Computed values

Within optB88-vdW//r2SCAN+rVV10, the reaction aniline → C6H6N* + H* (by C-H scission) on bare (101̄0) face of ruthenium (in-plane cell area 0.92 nm²) (remark: not checked against measurements; its electronic state is in doubt; r2SCAN+rVV10's magnetism here may be an artefact) is found to have a reaction energy from the separated reactants to the adsorbed products of -2.94 eV.